Computed values

[LAK] In3GaP3Sb [Cm] (remark: doubtful: it includes the strain energy of another functional's geometry): ΔHf = -0.35 eV/atom
[TASK] ZnHgSSe [P3m1], -3% biaxial strain in the (10-10) plane: hole effective mass (harmonic mean over directions) = 0.348 m₀